| compound | case | method | remark | base-10 logarithm of the unimolecular rate constant from the adsorbed state in s⁻¹ at 250 °C |
|---|---|---|---|---|
| a-SiO2 (4.1 OH/nm²) | reaction O-[C3H9Si]* + Ru(EtCp)(dmpd) → O-Ru(EtCp)* + [C3H9Si]dmpd (Ru(EtCp)(dmpd) = (2,4-dimethylpentadienyl)(ethylcyclopentadienyl)ruthenium) at a full inhibitor layer of (dimethylamino)trimethylsilane (bound by SiMe3(NMe2) + H* → SiC3H9* + C2H7N; 2.8 per nm²), 1.45 nm² cell, gas at 10 Pa | transition-state theory on optB88-vdW//r2SCAN+rVV10 | not checked against measurements; from a constrained structure, not a true saddle; one patch of a glass that a learned potential made; the slab has a lower form; with estimated vibrations | -24.2 |